According to HSE06 on r2SCAN+rVV10 geometries, cubic zinc-blende Al0.83Sc0.17N with 8.33% of the cations substituted by Ga (zero pressure, one Al36Sc8Ga4N48 SQS) (remark: not checked against measurements) has a ΔEv relative to wurtzite (anion alignment) of -0.17 eV and a lowest unoccupied level relative to that of the wurtzite phase, aligned at the anions of -0.95 eV.